According to LAK with a full core hole on r2SCAN geometries, an O atom (neighbours Zn at 1.98 Å (which has 4 O), In at 2.11 Å (6 O), In at 2.12 Å (5 O), Zn at 2.21 Å (5 O)) in In-Ga-Zn oxide (amorphous, 3:2:1 metal atomic ratio) (defect-free, quenched sample 6, 1 eV broadening, energy scale calibrated to ZnO's measured peak) (remark: such values missed their lab check; a learned potential made the glass) has an E_onset (O K-edge, σ = 0.25 Mb) of 531.22 eV, a centre of gravity of the oxygen K-edge X-ray absorption spectrum over 528–548 eV of 538.51 eV, an O K-edge XANES peak energy (peak 1 of 4) of 532.6 eV, an O K-edge photoabsorption peak location (no. 2 of 4) of 537.6 eV, an O K-edge absorption peak energy (3rd of 4 peaks) of 541.8 eV and an O K-edge XAS peak position (4th of 4 peaks) of 543.7 eV.

At the r2SCAN with a full core hole level, an O atom (of a hydroxyl; neighbours Ga at 1.81 Å (which has 4 O), Zn at 1.98 Å (4 O); H at 0.966 Å; 0.97 Å from the defect) at interstitial H (charge +1; as a hydroxyl; nearest metals Ga at 2.4 Å, Zn at 2.6 Å, Ga at 3.2 Å, In at 3.2 Å and Ga at 3.4 Å) in low-density amorphous InGaZnO4 (4.75 g/cm³) (1 eV broadening, energy scale calibrated to ZnO's measured peak) (remark: such values missed their lab check; a learned potential made the glass; includes a lasting rearrangement of the glass) shows an E_onset (O K-edge, σ = 0.25 Mb) of 533.99 eV, a centre of gravity of the oxygen K-edge X-ray absorption spectrum over 528–548 eV of 539.42 eV, an O K-edge XANES peak energy (peak 1 of 2) of 536.5 eV and an O K-edge photoabsorption peak location (no. 2 of 2) of 541.7 eV.